formula & space group & system & theory & remark & hole mass (harmonic mean over directions) [m_e] \\
\hline
Sr2Sc2O5 & P4/mmm & -3% uniaxial strain along [100] & PBEsol & doubtful & 1.138 \\